r²SCAN predicts that InGa$_{3}$AlSb$_{5}$ (No. 44) (+1.2% biaxial strain in the (001) plane) (remark: doubtful: so small a gap may close between the k-points) has a theoretical VBM–CBM gap of 0.07 eV.
GFN1-xTB (tight binding) gives Si$_{5}$CGe$_{4}$ (No. 44) (+1.5% biaxial strain in the (001) plane, other dimensions held) an energy relative to the unstrained structure of 5.346 meV/atom and an average in-plane stress (tensile positive) of 2.705 GPa.
TPSS gives ZrTe$_{2}$ (No. 164) (+0.5% biaxial strain in the (0001) plane) a mean density of states in a window of roughly ±0.2 eV centred on E$_{F}$ of 0.319 states/eV per atom and an average v$_{F}$ of 5.329 10⁵ m/s.
GGA-PBE gives TaNbS$_{5}$ (No. 38) (at 3 GPa) a volume per atom of 23.8 Å³/atom.
revPBE predicts that NiSnO$_{3}$ (No. 161) has a largest local spin magnetic moment μ$_{spin}$ of 1.494 μ_B.
GGA-PBE predicts that IrAl$_{5}$Cu (No. 187) has a mean density of states in a window of roughly ±0.4 eV centred on E$_{F}$ of 0.404 states/eV per atom.
r²SCAN predicts that Ge$_{2}$ZrHfO$_{6}$ (No. 25) has a theoretical lowest direct band-gap energy E$_{dir}$ of 2.148 eV.
GGA-PBEsol gives SnPb$_{3}$S$_{4}$ (No. 65) (at 2 GPa) a volume per atom of 24.4 Å³/atom.
GGA-PBEsol gives Al2GaInN4 (Pm, no. 6) an average electron effective mass of 0.20 m₀.
GGA-PBEsol predicts that HfTi$_{2}$N$_{3}$ (No. 164) (+0.8% biaxial strain in the (11-20) plane) has a mean density of states in a window of roughly ±0.2 eV centred on E$_{F}$ of 0.357 states/eV per atom, an energy relative to the unstrained structure of 2.254 meV/atom and an average in-plane stress (tensile positive) of 4.595 GPa.
MACE-MPA-0 (machine-learned potential) gives B4AsN3 (P-43m) a frequency of the lowest Γ-point optical mode (negative values denote imaginary frequencies) of 317.2 cm⁻¹.
r²SCAN predicts that cubic GaP has a bulk modulus B of 88 GPa. As measured, it has a bulk modulus of 88.7 GPa (zincblende).